HSE06 predicts that a Si vacancy with added 2 H near the interface of nitrided SiO2 on 4H-SiC(11-20) (depth 2.2 Å in 4H-SiC, interface 1) (remark: one site in one model; the passivant doesn't stay bonded at the defect; the defect moves or rebonds away from this site; its rebonding leaves an atom further out short of a bond; its depth differs with its charge; this method missed its lab check) has an isotropic hyperfine constant a_iso for C-13 on the atom carrying the most spin, charge state +3 of 104.2 MHz.